Relaxed structures from a DFT study of an adatom of H on free-standing monolayer ZrNCl (β)

They can include metastable forms and reference structures, such as a clean host or a free molecule. Learned potentials proposed many of the starting structures, and made any amorphous part.

A slab (Cl54HN54Zr54, net moment 1 μB), relaxed in HSE06:
163
Lattice="16.2183 9.3637 0 -16.2183 9.3637 0 0 0 22" pbc="T T F"
Cl -3.604 2.081 6.191
Cl 0 2.081 6.191
Cl 3.604 2.081 6.191
Cl -9.01 5.202 6.191
Cl -5.406 5.202 6.191
Cl -1.802 5.202 6.191
Cl 1.802 5.202 6.191
Cl 5.406 5.202 6.191
Cl 9.01 5.202 6.191
Cl -14.416 8.323 6.191
Cl -10.812 8.323 6.191
Cl -7.208 8.323 6.191
Cl -3.604 8.323 6.191
Cl 0 8.323 6.191
Cl 3.604 8.323 6.191
Cl 7.208 8.323 6.191
Cl 10.812 8.323 6.191
Cl 14.416 8.323 6.191
Cl -9.01 11.444 6.191
Cl -5.406 11.444 6.191
Cl -1.802 11.444 6.191
Cl 1.802 11.444 6.191
Cl 5.406 11.444 6.191
Cl 9.01 11.445 6.191
Cl -3.604 14.565 6.191
Cl 0 14.565 6.191
Cl 3.604 14.566 6.191
Zr -1.802 1.041 7.991
Zr 1.802 1.041 7.991
Zr -7.208 4.162 7.992
Zr -3.604 4.162 7.991
Zr 0 4.162 7.991
Zr 3.604 4.162 7.991
Zr 7.208 4.162 7.992
Zr -12.614 7.283 7.991
Zr -9.01 7.283 7.992
Zr -5.406 7.283 7.992
Zr -1.802 7.283 7.992
Zr 1.802 7.283 7.991
Zr 5.406 7.283 7.992
Zr 9.01 7.283 7.992
Zr 12.614 7.283 7.991
Zr -10.812 10.404 7.991
Zr -7.208 10.404 7.992
Zr -3.604 10.404 7.992
Zr 0 10.404 7.992
Zr 3.604 10.404 7.992
Zr 7.208 10.404 7.992
Zr 10.812 10.404 7.992
Zr -5.406 13.525 7.992
Zr -1.802 13.525 7.992
Zr 1.802 13.525 7.992
Zr 5.406 13.525 7.992
Zr 0 16.647 7.991
N 0 0 8.438
N -5.406 3.121 8.438
N -1.802 3.122 8.438
N 1.802 3.121 8.438
N 5.406 3.121 8.438
N -10.812 6.242 8.438
N -7.208 6.242 8.438
N -3.604 6.243 8.438
N 0 6.243 8.438
N 3.604 6.243 8.438
N 7.208 6.242 8.438
N 10.812 6.242 8.438
N -12.614 9.364 8.438
N -9.01 9.364 8.438
N -5.406 9.364 8.438
N -1.802 9.364 8.438
N 1.802 9.364 8.438
N 5.406 9.364 8.438
N 9.01 9.364 8.438
N 12.614 9.364 8.438
N -7.208 12.485 8.438
N -3.604 12.485 8.438
N 0 12.485 8.438
N 3.604 12.485 8.438
N 7.208 12.485 8.438
N -1.802 15.606 8.438
N 1.802 15.606 8.438
N -1.802 1.041 10.142
N 1.802 1.041 10.142
N -7.208 4.162 10.143
N -3.604 4.162 10.143
N 0 4.162 10.142
N 3.604 4.162 10.142
N 7.208 4.162 10.143
N -12.614 7.283 10.142
N -9.01 7.283 10.142
N -5.406 7.283 10.143
N -1.802 7.283 10.143
N 1.802 7.283 10.143
N 5.406 7.283 10.143
N 9.01 7.283 10.143
N 12.614 7.283 10.142
N -10.812 10.404 10.142
N -7.208 10.404 10.143
N -3.604 10.404 10.143
N 0 10.404 10.143
N 3.604 10.404 10.143
N 7.208 10.404 10.143
N 10.812 10.404 10.143
N -5.406 13.525 10.143
N -1.802 13.525 10.143
N 1.802 13.525 10.142
N 5.406 13.525 10.143
N 0 16.647 10.142
Zr 0 0 10.588
Zr -5.406 3.121 10.589
Zr -1.802 3.121 10.589
Zr 1.802 3.121 10.589
Zr 5.406 3.121 10.589
Zr -10.812 6.243 10.589
Zr -7.208 6.243 10.589
Zr -3.604 6.243 10.589
Zr 0 6.243 10.589
Zr 3.604 6.242 10.589
Zr 7.208 6.242 10.589
Zr 10.812 6.242 10.589
Zr -12.614 9.364 10.589
Zr -9.01 9.364 10.589
Zr -5.406 9.364 10.589
Zr -1.802 9.364 10.589
Zr 1.802 9.364 10.589
Zr 5.406 9.364 10.589
Zr 9.01 9.364 10.589
Zr 12.614 9.364 10.589
Zr -7.208 12.485 10.589
Zr -3.604 12.485 10.589
Zr 0 12.485 10.589
Zr 3.604 12.485 10.589
Zr 7.208 12.485 10.589
Zr -1.802 15.606 10.589
Zr 1.802 15.606 10.589
Cl -3.604 2.081 12.389
Cl 0 2.082 12.389
Cl 3.604 2.081 12.389
Cl -9.01 5.202 12.39
Cl -5.406 5.202 12.39
Cl -1.802 5.202 12.389
Cl 1.802 5.202 12.389
Cl 5.406 5.202 12.39
Cl 9.01 5.202 12.39
Cl -14.415 8.324 12.389
Cl -10.812 8.324 12.389
Cl -7.208 8.323 12.39
Cl -3.604 8.323 12.39
Cl 0 8.323 12.39
Cl 3.604 8.323 12.39
Cl 7.208 8.323 12.39
Cl 10.813 8.323 12.389
Cl 14.416 8.324 12.389
Cl -9.01 11.444 12.39
Cl -5.406 11.444 12.39
Cl -1.802 11.444 12.39
Cl 1.802 11.444 12.39
Cl 5.406 11.445 12.39
Cl 9.01 11.444 12.39
Cl -3.604 14.566 12.389
Cl 0 14.566 12.389
Cl 3.604 14.566 12.389
H -0.026 18.699 15.809

A slab (Cl54HN54Zr54, charge -1, net moment 2 μB), relaxed in HSE06:
163
Lattice="16.2183 9.3637 0 -16.2183 9.3637 0 0 0 22" pbc="T T F"
Cl -3.603 2.081 6.132
Cl 0.001 2.081 6.135
Cl 3.605 2.081 6.135
Cl -9.009 5.203 6.132
Cl -5.405 5.203 6.135
Cl -1.801 5.203 6.135
Cl 1.803 5.203 6.132
Cl 5.407 5.203 6.135
Cl 9.011 5.203 6.135
Cl -14.415 8.324 6.132
Cl -10.811 8.324 6.135
Cl -7.207 8.324 6.135
Cl -3.603 8.324 6.132
Cl 0.001 8.324 6.135
Cl 3.605 8.324 6.135
Cl 7.209 8.324 6.132
Cl 10.813 8.324 6.135
Cl 14.417 8.324 6.135
Cl -9.009 11.445 6.132
Cl -5.405 11.445 6.135
Cl -1.801 11.445 6.135
Cl 1.803 11.445 6.132
Cl 5.407 11.445 6.135
Cl 9.011 11.445 6.135
Cl -3.603 14.566 6.132
Cl 0.001 14.566 6.135
Cl 3.605 14.566 6.135
Zr -1.803 1.042 7.947
Zr -7.21 4.163 7.947
Zr -3.603 4.159 7.947
Zr 0.003 4.164 7.947
Zr 3.603 4.163 7.947
Zr -12.616 7.285 7.947
Zr -9.009 7.281 7.947
Zr -5.403 7.285 7.947
Zr -1.804 7.285 7.947
Zr 1.803 7.281 7.947
Zr 5.41 7.285 7.947
Zr 9.009 7.285 7.947
Zr -14.415 10.402 7.947
Zr -10.809 10.406 7.947
Zr -7.21 10.406 7.947
Zr -3.603 10.402 7.947
Zr 0.003 10.406 7.947
Zr 3.603 10.406 7.947
Zr 7.209 10.402 7.947
Zr 10.816 10.406 7.947
Zr -9.009 13.523 7.947
Zr -5.403 13.527 7.947
Zr -1.804 13.527 7.947
Zr 1.803 13.523 7.947
Zr 5.41 13.528 7.947
Zr -3.603 16.644 7.947
Zr 0.003 16.649 7.947
N -0.004 0.004 8.385
N -5.41 3.125 8.385
N -1.796 3.124 8.385
N 1.803 3.116 8.385
N 5.402 3.125 8.385
N -10.816 6.246 8.385
N -7.202 6.245 8.385
N -3.604 6.237 8.385
N -0.004 6.246 8.385
N 3.61 6.245 8.385
N 7.209 6.237 8.385
N 10.809 6.246 8.385
N -12.608 9.367 8.385
N -9.01 9.359 8.385
N -5.41 9.368 8.385
N -1.796 9.367 8.385
N 1.803 9.359 8.385
N 5.403 9.368 8.385
N 9.016 9.367 8.385
N 12.615 9.359 8.385
N -7.202 12.488 8.385
N -3.604 12.48 8.385
N -0.004 12.489 8.385
N 3.61 12.488 8.385
N 7.209 12.48 8.385
N -1.796 15.609 8.385
N 1.802 15.601 8.385
N -1.796 1.039 10.096
N 1.803 1.047 10.096
N -7.202 4.16 10.096
N -3.604 4.168 10.096
N -0.004 4.159 10.096
N 3.61 4.16 10.096
N 7.209 4.168 10.096
N -12.608 7.281 10.096
N -9.01 7.289 10.096
N -5.41 7.28 10.096
N -1.796 7.281 10.096
N 1.803 7.289 10.096
N 5.403 7.28 10.096
N 9.017 7.281 10.096
N 12.615 7.289 10.097
N -10.816 10.401 10.096
N -7.202 10.402 10.096
N -3.604 10.41 10.096
N -0.003 10.401 10.097
N 3.61 10.402 10.097
N 7.209 10.41 10.096
N 10.809 10.401 10.096
N -5.41 13.523 10.096
N -1.796 13.524 10.097
N 1.803 13.532 10.097
N 5.402 13.523 10.097
N -0.004 16.644 10.097
Zr -5.403 3.12 10.535
Zr -1.804 3.121 10.535
Zr 1.803 3.125 10.535
Zr -10.809 6.242 10.535
Zr -7.21 6.242 10.535
Zr -3.603 6.246 10.535
Zr 0.003 6.242 10.535
Zr 3.603 6.242 10.535
Zr 7.209 6.246 10.535
Zr -16.215 9.363 10.535
Zr -12.616 9.363 10.535
Zr -9.009 9.367 10.535
Zr -5.403 9.363 10.535
Zr -1.804 9.363 10.535
Zr 1.803 9.367 10.535
Zr 5.41 9.363 10.535
Zr 9.009 9.363 10.535
Zr 12.616 9.367 10.535
Zr -10.809 12.484 10.535
Zr -7.21 12.484 10.535
Zr -3.603 12.488 10.535
Zr 0.003 12.484 10.535
Zr 3.603 12.484 10.535
Zr 7.209 12.488 10.535
Zr -5.403 15.605 10.535
Zr -1.803 15.605 10.535
Zr 1.803 15.609 10.535
Cl -3.603 2.081 12.349
Cl 0.001 2.081 12.347
Cl 3.605 2.081 12.347
Cl -9.009 5.203 12.35
Cl -5.405 5.203 12.347
Cl -1.801 5.203 12.347
Cl 1.803 5.203 12.349
Cl 5.407 5.202 12.347
Cl 9.011 5.203 12.347
Cl -14.415 8.324 12.349
Cl -10.811 8.324 12.347
Cl -7.207 8.324 12.347
Cl -3.603 8.324 12.349
Cl 0.001 8.324 12.347
Cl 3.605 8.324 12.347
Cl 7.209 8.324 12.349
Cl 10.813 8.324 12.347
Cl 14.418 8.324 12.347
Cl -9.009 11.445 12.349
Cl -5.405 11.445 12.347
Cl -1.801 11.445 12.347
Cl 5.407 11.445 12.347
Cl 9.011 11.445 12.347
Cl -3.603 14.566 12.349
Cl 0.001 14.566 12.348
Cl 3.605 14.566 12.348
Cl 1.803 11.446 12.35
H 1.663 13.414 15.868

A slab (Cl54HN54Zr54, charge +1), relaxed in r2SCAN+rVV10:
163
Lattice="16.2167 9.3627 0 -16.2167 9.3627 0 0 0 22" pbc="T T F"
Cl -3.6 2.081 7.485
Cl 0.002 2.082 7.502
Cl 3.595 2.081 7.493
Cl -9.028 5.214 7.489
Cl -5.419 5.209 7.478
Cl -1.797 5.198 7.49
Cl 1.797 5.191 7.495
Cl 5.412 5.206 7.482
Cl 9.023 5.211 7.486
Cl -14.415 8.328 7.493
Cl -10.837 8.336 7.501
Cl -7.222 8.329 7.487
Cl -3.604 8.319 7.488
Cl 0 8.289 7.502
Cl 3.603 8.316 7.489
Cl 7.219 8.329 7.486
Cl 10.835 8.336 7.497
Cl 14.419 8.327 7.487
Cl -9.011 11.446 7.487
Cl -5.403 11.444 7.486
Cl -1.799 11.426 7.488
Cl 1.8 11.426 7.487
Cl 5.403 11.444 7.487
Cl 9.007 11.447 7.485
Cl -3.597 14.565 7.488
Cl 0.001 14.553 7.479
Cl 3.6 14.566 7.489
Zr -1.799 1.046 9.285
Zr 1.797 1.047 9.295
Zr 0.002 4.149 9.298
Zr -3.635 4.18 9.26
Zr 3.627 4.174 9.273
Zr 7.223 4.169 9.277
Zr -12.625 7.288 9.295
Zr -9.024 7.29 9.287
Zr -5.42 7.293 9.278
Zr -1.803 7.268 9.293
Zr 1.803 7.269 9.294
Zr 5.417 7.29 9.279
Zr 9.021 7.289 9.284
Zr 12.623 7.286 9.289
Zr -10.815 10.411 9.289
Zr -7.211 10.41 9.281
Zr -3.604 10.394 9.282
Zr -0.001 10.386 9.287
Zr 3.605 10.393 9.282
Zr 7.21 10.409 9.281
Zr 10.816 10.41 9.287
Zr -5.396 13.526 9.281
Zr -1.802 13.508 9.279
Zr 1.803 13.504 9.276
Zr 5.395 13.528 9.284
Zr 8.991 13.531 9.278
Zr 0.001 16.614 9.264
N -1.829 3.136 9.734
N -7.222 6.25 9.74
N 3.612 6.248 9.741
N 7.22 6.249 9.739
N 10.826 6.249 9.744
N -3.615 6.254 9.736
N -1.803 9.343 9.747
N 1.803 9.346 9.746
N -9.019 9.371 9.745
N -5.412 9.367 9.739
N 5.412 9.365 9.739
N 9.019 9.372 9.743
N -10.797 12.488 9.738
N -7.198 12.489 9.738
N -3.601 12.475 9.74
N -0.001 12.467 9.74
N 3.603 12.474 9.74
N 7.196 12.489 9.74
N 10.794 12.487 9.733
N -1.801 15.594 9.738
N 1.805 15.587 9.738
N -0.002 18.702 9.733
N 1.821 3.129 9.75
N 0.001 6.197 9.77
N -10.833 6.253 9.751
N -12.642 9.384 9.766
N 12.644 9.383 9.76
N -7.221 4.168 11.448
N -3.643 4.183 11.432
N 3.633 4.175 11.445
N 7.221 4.169 11.448
N -5.418 7.288 11.449
N 5.417 7.287 11.449
N -1.8 13.513 11.45
N 1.8 13.508 11.448
N 0.008 16.612 11.442
N -1.75 1.075 11.499
N 1.749 1.064 11.512
N -0.004 4.089 11.517
N -12.64 7.3 11.473
N -9.024 7.289 11.456
N -1.798 7.259 11.464
N 1.797 7.265 11.461
N 9.022 7.29 11.452
N 12.628 7.296 11.458
N -10.822 10.409 11.458
N -7.212 10.408 11.45
N -3.602 10.395 11.452
N -0.001 10.388 11.455
N 3.604 10.394 11.451
N 7.213 10.408 11.45
N 10.826 10.409 11.456
N -5.396 13.529 11.45
N 5.395 13.531 11.454
Zr -0.009 18.665 11.848
Zr 1.855 3.148 11.885
Zr -1.87 3.153 11.853
Zr -7.221 6.249 11.907
Zr 0.001 6.225 11.93
Zr 7.221 6.25 11.907
Zr 10.82 6.246 11.909
Zr -3.625 6.256 11.906
Zr 3.622 6.255 11.909
Zr -12.615 9.375 11.923
Zr -9.012 9.369 11.911
Zr -5.412 9.368 11.908
Zr -1.804 9.352 11.913
Zr 1.803 9.353 11.912
Zr 5.413 9.366 11.908
Zr 9.014 9.369 11.909
Zr 12.621 9.371 11.922
Zr -10.784 12.495 11.906
Zr -7.197 12.489 11.907
Zr -3.603 12.475 11.908
Zr -0.002 12.466 11.908
Zr 3.604 12.472 11.909
Zr 7.197 12.488 11.908
Zr 10.785 12.492 11.904
Zr -1.805 15.583 11.906
Zr 1.802 15.57 11.901
Zr 5.394 15.609 11.915
Cl -3.58 2.1 13.707
Cl 3.615 2.098 13.72
Cl -9.02 5.207 13.707
Cl -5.414 5.205 13.704
Cl -1.801 5.153 13.72
Cl 1.819 5.19 13.715
Cl 5.418 5.207 13.706
Cl 9.02 5.208 13.705
Cl -10.827 8.334 13.713
Cl -7.215 8.327 13.706
Cl -3.608 8.314 13.708
Cl -0.001 8.302 13.713
Cl 3.609 8.318 13.707
Cl 7.217 8.328 13.705
Cl 10.828 8.333 13.709
Cl -5.404 11.444 13.706
Cl -1.801 11.435 13.707
Cl 1.801 11.434 13.707
Cl 5.404 11.444 13.706
Cl -9.007 11.451 13.706
Cl 9.012 11.45 13.705
Cl -3.594 14.566 13.706
Cl 0.003 14.561 13.706
Cl 3.589 14.567 13.71
Cl -1.773 17.7 13.711
Cl -14.45 8.382 13.773
Cl 0.185 2.098 14.336
H 0.881 1.004 14.522

A slab (Cl54HN54Zr54, charge +1), relaxed in rev-vdW-DF2:
163
Lattice="16.242 9.3773 0 -16.242 9.3773 0 0 0 22" pbc="T T F"
Cl -3.605 2.085 7.484
Cl 0.002 2.086 7.501
Cl 3.6 2.084 7.491
Cl -9.042 5.222 7.488
Cl -5.427 5.218 7.477
Cl -1.799 5.205 7.489
Cl 1.8 5.198 7.494
Cl 5.421 5.214 7.481
Cl 9.037 5.219 7.484
Cl -14.437 8.341 7.491
Cl -10.854 8.349 7.499
Cl -7.232 8.342 7.485
Cl -3.608 8.332 7.487
Cl 0.001 8.302 7.501
Cl 3.609 8.329 7.488
Cl 7.231 8.342 7.485
Cl 14.441 8.341 7.485
Cl 10.852 8.35 7.496
Cl -1.801 11.444 7.487
Cl 1.803 11.444 7.485
Cl -9.025 11.464 7.485
Cl -5.411 11.462 7.484
Cl 5.412 11.462 7.486
Cl 9.021 11.466 7.484
Cl -3.602 14.589 7.486
Cl 0.002 14.576 7.478
Cl 3.606 14.59 7.488
Zr -1.802 1.049 9.286
Zr 1.8 1.049 9.297
Zr -3.641 4.187 9.262
Zr 0.002 4.155 9.3
Zr 3.634 4.181 9.274
Zr 7.235 4.176 9.278
Zr -12.645 7.3 9.296
Zr -9.037 7.302 9.289
Zr -5.428 7.305 9.279
Zr -1.805 7.28 9.294
Zr 1.806 7.281 9.295
Zr 5.426 7.301 9.28
Zr 9.035 7.301 9.285
Zr 12.643 7.299 9.29
Zr -10.832 10.427 9.29
Zr -7.221 10.426 9.281
Zr -3.609 10.411 9.283
Zr 0 10.402 9.288
Zr 3.611 10.41 9.283
Zr 7.222 10.426 9.282
Zr 10.833 10.426 9.288
Zr -5.404 13.548 9.282
Zr -1.805 13.529 9.28
Zr 1.806 13.525 9.277
Zr 5.403 13.549 9.285
Zr 9.005 13.553 9.279
Zr 0.002 16.639 9.265
N -1.832 3.141 9.734
N -7.233 6.26 9.74
N -3.62 6.264 9.736
N 3.618 6.259 9.74
N 7.231 6.26 9.738
N 10.844 6.259 9.743
N -9.032 9.386 9.744
N -5.419 9.382 9.739
N -1.805 9.358 9.747
N 1.806 9.361 9.746
N 5.421 9.38 9.739
N 9.034 9.387 9.743
N -10.813 12.508 9.737
N -7.209 12.509 9.738
N -3.607 12.495 9.739
N 0 12.487 9.74
N 3.609 12.493 9.74
N 7.207 12.509 9.74
N 10.811 12.507 9.733
N -1.804 15.618 9.737
N 1.809 15.611 9.737
N -0.002 18.731 9.732
N 1.826 3.135 9.75
N 0.001 6.207 9.77
N -10.849 6.263 9.751
N -12.661 9.399 9.766
N 12.664 9.398 9.76
N -3.65 4.19 11.437
N 3.64 4.182 11.449
N 0.008 16.636 11.446
N -1.752 1.077 11.504
N 1.751 1.067 11.518
N -0.003 4.094 11.522
N -7.233 4.176 11.453
N 7.233 4.177 11.452
N -12.659 7.313 11.478
N -9.038 7.301 11.46
N -5.427 7.3 11.453
N -1.8 7.271 11.469
N 1.8 7.276 11.466
N 5.426 7.299 11.454
N 9.037 7.302 11.457
N 12.648 7.308 11.463
N -10.838 10.426 11.462
N -7.222 10.425 11.454
N -3.607 10.411 11.456
N -0.001 10.404 11.46
N 3.61 10.411 11.456
N 7.224 10.425 11.455
N 10.844 10.425 11.461
N -1.802 13.535 11.454
N 1.803 13.529 11.453
N -5.404 13.55 11.454
N 5.404 13.552 11.459
Zr -0.009 18.694 11.849
Zr -1.874 3.16 11.857
Zr 1.859 3.154 11.888
Zr 0.001 6.235 11.933
Zr -10.839 6.257 11.918
Zr -7.232 6.259 11.91
Zr -3.631 6.268 11.909
Zr 3.628 6.266 11.912
Zr 7.233 6.26 11.91
Zr 10.837 6.256 11.912
Zr -12.635 9.391 11.926
Zr -9.025 9.384 11.913
Zr -5.42 9.383 11.911
Zr -1.806 9.367 11.916
Zr 1.806 9.368 11.915
Zr 5.422 9.381 11.911
Zr 9.028 9.384 11.912
Zr 12.641 9.386 11.925
Zr -10.8 12.514 11.908
Zr -7.208 12.509 11.91
Zr -3.608 12.495 11.911
Zr -0.002 12.486 11.911
Zr 3.61 12.491 11.912
Zr 7.209 12.508 11.911
Zr 10.802 12.512 11.907
Zr -1.807 15.607 11.91
Zr 1.806 15.593 11.904
Cl -3.586 2.103 13.712
Cl 3.626 2.103 13.722
Cl -9.034 5.216 13.712
Cl -5.422 5.213 13.71
Cl -1.805 5.163 13.724
Cl 1.823 5.198 13.72
Cl 5.427 5.215 13.711
Cl 9.034 5.216 13.71
Cl -10.843 8.348 13.719
Cl -7.226 8.341 13.711
Cl -3.613 8.328 13.713
Cl -0.001 8.316 13.719
Cl 3.615 8.331 13.713
Cl 7.229 8.341 13.711
Cl 10.845 8.346 13.714
Cl -9.02 11.469 13.711
Cl -5.412 11.463 13.711
Cl -1.804 11.453 13.712
Cl 1.804 11.453 13.712
Cl 5.413 11.462 13.712
Cl 9.026 11.468 13.711
Cl -3.6 14.589 13.711
Cl 0.003 14.584 13.712
Cl 3.595 14.59 13.716
Cl -1.775 17.726 13.715
Cl -14.472 8.396 13.78
Cl 0.191 2.102 14.371
H 0.865 0.973 14.523

A slab (Cl54HN54Zr54, net moment 1 μB), relaxed in r2SCAN+rVV10:
163
Lattice="16.2167 9.3627 0 -16.2167 9.3627 0 0 0 22" pbc="T T F"
Cl -3.604 2.08 6.717
Cl 0 2.08 6.717
Cl 3.604 2.08 6.717
Cl -9.009 5.201 6.717
Cl -5.405 5.201 6.717
Cl -1.802 5.201 6.717
Cl 1.802 5.201 6.717
Cl 5.406 5.201 6.717
Cl 9.009 5.202 6.717
Cl -14.415 8.322 6.718
Cl -10.811 8.322 6.717
Cl -7.207 8.322 6.717
Cl -3.603 8.322 6.717
Cl 0 8.322 6.718
Cl 3.604 8.322 6.718
Cl 7.207 8.322 6.718
Cl 10.811 8.322 6.717
Cl 14.415 8.322 6.718
Cl -9.009 11.443 6.717
Cl -5.405 11.443 6.717
Cl -1.801 11.443 6.718
Cl 1.802 11.443 6.718
Cl 5.405 11.443 6.718
Cl 9.009 11.443 6.717
Cl -3.603 14.564 6.718
Cl 0 14.564 6.718
Cl 3.604 14.564 6.718
Zr -1.802 1.04 8.521
Zr 1.802 1.04 8.521
Zr -7.207 4.161 8.521
Zr -3.604 4.161 8.521
Zr 0 4.161 8.521
Zr 3.604 4.161 8.521
Zr 7.208 4.161 8.521
Zr -12.613 7.282 8.521
Zr -9.009 7.282 8.521
Zr -5.405 7.282 8.521
Zr -1.802 7.282 8.521
Zr 1.802 7.282 8.521
Zr 5.406 7.282 8.521
Zr 9.009 7.282 8.521
Zr 12.613 7.282 8.521
Zr -10.811 10.403 8.521
Zr -7.207 10.403 8.521
Zr -3.603 10.403 8.521
Zr 0 10.403 8.521
Zr 3.604 10.403 8.521
Zr 7.207 10.403 8.521
Zr 10.811 10.403 8.521
Zr -5.405 13.524 8.521
Zr -1.802 13.524 8.521
Zr 1.802 13.524 8.522
Zr 5.406 13.524 8.521
Zr 0 16.645 8.521
N 0 0 8.975
N -5.405 3.121 8.975
N -1.802 3.121 8.975
N 1.802 3.121 8.975
N 5.406 3.121 8.975
N -10.811 6.242 8.975
N -7.207 6.242 8.975
N -3.603 6.242 8.975
N 0 6.242 8.975
N 3.604 6.242 8.975
N 7.208 6.242 8.975
N 10.811 6.242 8.975
N -12.613 9.363 8.975
N -9.009 9.363 8.975
N -5.405 9.363 8.975
N -1.802 9.363 8.975
N 1.802 9.363 8.975
N 5.406 9.363 8.975
N 9.009 9.363 8.975
N 12.613 9.363 8.975
N -7.207 12.484 8.975
N -3.603 12.484 8.975
N 0 12.484 8.976
N 3.604 12.484 8.976
N 7.208 12.484 8.975
N -1.802 15.605 8.975
N 1.802 15.604 8.976
N -1.802 1.04 10.689
N 1.802 1.04 10.689
N -7.207 4.161 10.689
N -3.604 4.161 10.689
N 0 4.161 10.689
N 3.604 4.161 10.689
N 7.208 4.161 10.689
N -12.613 7.282 10.689
N -9.009 7.282 10.688
N -5.405 7.282 10.689
N -1.802 7.282 10.689
N 1.802 7.282 10.688
N 5.406 7.282 10.689
N 9.009 7.282 10.689
N 12.613 7.282 10.689
N -10.811 10.403 10.689
N -7.207 10.403 10.689
N -3.603 10.403 10.689
N 0 10.403 10.689
N 3.604 10.403 10.689
N 7.207 10.403 10.689
N 10.811 10.403 10.689
N -5.405 13.524 10.689
N -1.802 13.524 10.689
N 1.802 13.524 10.69
N 5.406 13.524 10.689
N 0 16.645 10.689
Zr 0 0 11.143
Zr -5.405 3.121 11.143
Zr -1.802 3.121 11.143
Zr 1.802 3.121 11.143
Zr 5.406 3.121 11.143
Zr -10.811 6.242 11.143
Zr -7.207 6.242 11.143
Zr -3.603 6.242 11.143
Zr 0 6.242 11.143
Zr 3.604 6.242 11.143
Zr 7.208 6.242 11.143
Zr 10.811 6.242 11.143
Zr -12.613 9.363 11.143
Zr -9.009 9.363 11.143
Zr -5.405 9.363 11.143
Zr -1.802 9.363 11.143
Zr 1.802 9.362 11.143
Zr 5.406 9.363 11.143
Zr 9.009 9.363 11.143
Zr 12.613 9.363 11.143
Zr -7.207 12.484 11.143
Zr -3.604 12.484 11.143
Zr 0 12.483 11.143
Zr 3.604 12.483 11.143
Zr 7.208 12.484 11.143
Zr -1.802 15.605 11.143
Zr 1.802 15.605 11.143
Cl -3.604 2.081 12.946
Cl 0 2.08 12.946
Cl 3.604 2.08 12.946
Cl -9.009 5.202 12.946
Cl -5.405 5.202 12.946
Cl -1.802 5.201 12.946
Cl 1.802 5.201 12.946
Cl 5.406 5.201 12.946
Cl 9.009 5.201 12.946
Cl -14.415 8.322 12.947
Cl -10.811 8.322 12.946
Cl -7.207 8.322 12.946
Cl -3.603 8.322 12.946
Cl 0 8.322 12.946
Cl 3.604 8.322 12.946
Cl 7.207 8.322 12.946
Cl 10.811 8.322 12.946
Cl 14.415 8.322 12.946
Cl -9.009 11.443 12.946
Cl -5.405 11.443 12.946
Cl -1.801 11.444 12.947
Cl 1.802 11.442 12.947
Cl 5.405 11.444 12.947
Cl 9.009 11.443 12.946
Cl -3.604 14.564 12.946
Cl -0.001 14.565 12.947
Cl 3.605 14.565 12.947
H 1.804 13.523 15.283
